First-principles data

* Mo₂WReP₄As₄ [P1]: MACE-MPA-0 (machine-learned potential) aggregate shear-wave velocity V_S 3.132 km s⁻¹, Debye temperature from elastic constants 414.6 K
* Ga₃Li₂NaS₃Se₃ [P31m]: DFT-PBE aggregate shear-wave velocity V_S 2.291 km s⁻¹, Debye temperature from elastic constants 284.6 K
* ordered Ta₀.₇₅Nb₀.₂₅N [C2]: SevenNet-0 (machine-learned potential) aggregate shear-wave velocity V_S 3.362 km s⁻¹, Debye temperature from elastic constants 503.0 K
* PbSnCa₄O₈ [P2/m]: DFT-PBE aggregate shear-wave velocity V_S 3.289 km s⁻¹, Debye temperature from elastic constants 453.9 K
* BiLi₉Sb₂ [Immm]: PET-OMAD-S+D3(BJ) (machine-learned potential) aggregate shear-wave velocity V_S 2.469 km s⁻¹, Debye temperature from elastic constants 322.0 K
* Al₂Ga₂PBi₂Sb [C2]: PET-MAD-S 1.6 (machine-learned potential) aggregate shear-wave velocity V_S 2.317 km s⁻¹, Debye temperature from elastic constants 252.2 K
* Al₂Li₂SiGe₃O₁₂ [P1]: rigid-ion Morse (force field) aggregate shear-wave velocity V_S 3.604 km s⁻¹, Debye temperature from elastic constants 545.3 K
* Au₂K₆Si₅Ge₃ [Pm]: PET-MAD-S 1.6 (machine-learned potential) aggregate shear-wave velocity V_S 1.765 km s⁻¹, Debye temperature from elastic constants 190.0 K
* Al₃Ga₂InAs₃P₃ [P1]: GFN1-xTB (tight binding) aggregate shear-wave velocity V_S 2.594 km s⁻¹, Debye temperature from elastic constants 305.5 K
* ordered In₀.₇₅Ga₀.₂₅Sb [P4̄3m]: DFT (LDA) (remark: doubtful) aggregate shear-wave velocity V_S 1.667 km s⁻¹, Debye temperature from elastic constants 175.3 K
* Pb₅SnS₄Se₂ [Cmmm]: MACE-MPA-0 (machine-learned potential) aggregate shear-wave velocity V_S 1.731 km s⁻¹, Debye temperature from elastic constants 189.9 K
* HfZrVTiO8 [Pm]: MACE-MPA-0 (machine-learned potential) aggregate shear-wave velocity V_S 2.292 km s⁻¹, Debye temperature from elastic constants 288.4 K
* Mg2ZnHgSeTe3 [Aem2]: MACE-MPA-0 (machine-learned potential) aggregate shear-wave velocity V_S 1.719 km s⁻¹, Debye temperature from elastic constants 180.3 K
* Sc₂YLaO₆ [Pmn2₁]: SevenNet-0 (machine-learned potential) aggregate shear-wave velocity V_S 3.680 km s⁻¹, Debye temperature from elastic constants 519.2 K
* PdIr₂PtGe₂Si₂ [Pm]: MACE-MPA-0 (machine-learned potential) aggregate shear-wave velocity V_S 2.389 km s⁻¹, Debye temperature from elastic constants 319.9 K
* Sn₂Pb₃Se₂S₃ [C2/m]: PET-OMat-S (machine-learned potential) aggregate shear-wave velocity V_S 1.896 km s⁻¹, Debye temperature from elastic constants 208.7 K
* Si3GeC4 [P-43m]: DFT (r2SCAN) aggregate shear-wave velocity V_S 6.945 km s⁻¹, Debye temperature from elastic constants 1031 K
* Fe4Te7S [R3]: PET-OMat-S (machine-learned potential) aggregate shear-wave velocity V_S 2.926 km s⁻¹, Debye temperature from elastic constants 356.6 K
* Sn₈PtPd [C222]: PET-OMAD-S (machine-learned potential) aggregate shear-wave velocity V_S 1.542 km s⁻¹, Debye temperature from elastic constants 180.5 K
* Zr₄H₇O [P4̄3m]: MACE-MPA-0 (machine-learned potential) aggregate shear-wave velocity V_S 2.932 km s⁻¹, Debye temperature from elastic constants 462.4 K
* ordered Sn₀.₇₅Ge₀.₂₅F₂ [C2]: SevenNet-0 (machine-learned potential) aggregate shear-wave velocity V_S 1.129 km s⁻¹, Debye temperature from elastic constants 138.9 K
* Nb₂TaSr₃O₉ [P3̄m1]: MACE-MPA-0 (machine-learned potential) aggregate shear-wave velocity V_S 3.449 km s⁻¹, Debye temperature from elastic constants 482.0 K
* Ir₂AgMn₉N₃ [P3̄m1]: SevenNet-l3i5 (machine-learned potential) aggregate shear-wave velocity V_S 2.404 km s⁻¹, Debye temperature from elastic constants 352.6 K
* ordered BaI₁.₇₅Cl₀.₂₅ [Pm]: DFT (LDA) aggregate shear-wave velocity V_S 1.369 km s⁻¹, Debye temperature from elastic constants 137.4 K